Computed values

r2SCAN gives La2Ir3GaAl4 [P-4m2] (remark: metallic, and in good metals electrons carry most of the heat) a B/G of 5.01, a longitudinal sound velocity of 4.15 km/s, a transverse wave speed c_T of 1.65 km/s, an average acoustic velocity of 1.87 km/s, a Debye temperature θ_D of 208 K and a κ_min of 0.58 W/mK.

r²SCAN+rVV10 gives Sb4Te2S [R-3m, rhombohedral] (remark: metallic, and in good metals electrons carry most of the heat) a B/G of 1.57, a longitudinal sound velocity of 3.10 km/s, a transverse wave speed c_T of 1.82 km/s, an average acoustic velocity of 2.02 km/s, a Debye temperature θ_D of 192 K and a κ_min of 0.38 W/mK.